Calculated properties

Compound  Space group  Case  Method  Result
alpha-PbO2-type F2Mg  -  lithium interstitial  HSE06  (+1/0) level relative to the valence band maximum 9.41 eV; (+1/0) level's depth below the conduction band minimum 0.25 eV
SrMg  Pm-3m  (100) surface, ending in Sr over Mg  r2SCAN  WF 2.71 eV
BaSr3O4  Pm-3m  (110) surface, ending in half a plane of Sr2O2 over BaSrO2, from the bulk band edges  HSE06  electron affinity -0.06 eV
BCsFeO11P3  Pnma, #62  (001)-oriented surface, outermost layer 2 O, subsurface O, from the bulk band edges  HSE06  valence band maximum below the vacuum level 9.01 eV
MnP4  Cc, #9  arsenic-on-phosphorus substitution, on the 4a site, fractional coordinates 0.2, 0.25, 0.44  r²SCAN with HSE06 band edges  FWHM at 300 K of the luminescence from hole capture by a centre of charge -1 0.36 eV
IrNi8  I4/mmm, #139  (100)-oriented surface, outermost layer 3 Ni, subsurface Ni2Ir  r2SCAN  surface energy σ 2.38 J/m^2
PS2ScSe2  P-1, #2  (011)-oriented surface, outermost layer Se, subsurface S, P and Sc  r²SCAN+rVV10  surface energy σ 0.19 J/m^2
scheelite-type CaF4Zn  -  (112)-oriented surface, outermost layer F, subsurface 2 F, from the bulk band edges  HSE06  valence band maximum below the vacuum level 10.41 eV
BiCu2LaO2S2  P4mm, #99  hydrogen interstitial, in the growth limit that most favours this defect  r²SCAN with HSE06 band edges  defect formation energy of the +1 charge state for E_F at the valence band edge 0.47 eV; defect formation energy of the 0 charge state for E_F at the valence band edge 1.88 eV; defect formation energy of the -1 charge state for E_F at the valence band edge 3.44 eV
Au2BaO8Sr4  I4/mmm, #139  vacancy on the gold sublattice, in the growth limit that most favours this defect  r²SCAN with HSE06 band edges  ΔH_f (E_F = E_VBM + E_g/2) 4.34 eV
GeO14Ti3Y4  R-3m, #166  vanadium-on-titanium substitution  r²SCAN with HSE06 band edges  no. of unpaired e⁻ (charge +1) 0.00; no. of unpaired e⁻ (charge 0) 1; no. of unpaired e⁻ (charge -1) 2
B4 OZn  -  rhodium-on-zinc substitution  HSE06  no-phonon line energy for electron trapping by the defect in charge state +1 1.34 eV; Franck–Condon shift for electron capture at charge +1 1.08 eV; average vibrational quantum for electron capture by a centre of charge +1 63 meV; lower bound on the HR factor for electron capture at charge +1 17.1; classical activation energy for non-radiative electron capture by a centre of charge +1 0.02 eV